## Ta3AlB4 (space group Pmmm)
r2SCAN results
DOS(EF): 0.44 per eV per atom

## Fe3Co (space group P21/m)
r2SCAN results
DOS(EF): 0.42 per eV per atom

## Zr2Pd2Cu (space group P4/mbm)
r2SCAN results
DOS(EF): 0.72 per eV per atom

## Zr4GaGe3 (space group Pm)
r2SCAN results
DOS(EF): 0.42 per eV per atom

## Fe3PdN (space group Pm-3m)
r2SCAN results
DOS(EF): 0.66 per eV per atom

## Rh4PtB2 (space group Ima2)
r2SCAN results
DOS(EF): 0.99 per eV per atom

## ScCoSn (space group P4/nmm)
r2SCAN results
DOS(EF): 0.52 per eV per atom

## Y2MnIr4Ge3 (space group P-4m2)
r2SCAN results
DOS(EF): 0.48 per eV per atom

## YAg3Al (space group P21/m)
r2SCAN results
DOS(EF): 0.39 per eV per atom

## YRh4Si2 (space group Pnma)
r2SCAN results
DOS(EF): 0.35 per eV per atom

## Nb3AlN (space group Cmcm)
r2SCAN results
DOS(EF): 0.49 per eV per atom

## Bi2NiSbO8 (space group Cmmm)
r2SCAN+U results
DOS(EF): 0.13 per eV per atom

## CaIr3Ga4 (space group P4/mmm)
r2SCAN results
DOS(EF): 0.44 per eV per atom

## UBi (space group R-3m)
r2SCAN+rVV10 results
DOS(EF): 0.19 per eV per atom

## La2PtSi (space group Amm2)
r2SCAN results
DOS(EF): 0.45 per eV per atom

## Zr3Zn (space group Pm-3n)
r2SCAN results
DOS(EF): 0.93 per eV per atom

## MoCr4Ga (space group F-43m)
r2SCAN results
DOS(EF): 0.56 per eV per atom

## YMg2Zn9 (space group R-3m)
r2SCAN results
DOS(EF): 0.34 per eV per atom

## Pt5Ga2Al (space group Pbam)
r2SCAN results
DOS(EF): 0.27 per eV per atom

## Ti2TaB6 (space group P6/mmm)
r2SCAN results
DOS(EF): 0.22 per eV per atom

## Ca2Au3Zn4Ga (space group P-4m2)
r2SCAN results
DOS(EF): 0.44 per eV per atom

## HfNbRh6 (space group P-6m2)
r2SCAN results
DOS(EF): 0.85 per eV per atom

## BaMg9Rh2 (space group I41/amd)
r2SCAN results
DOS(EF): 0.50 per eV per atom

## PdGe2 (space group Pnnm)
r2SCAN results
DOS(EF): 0.34 per eV per atom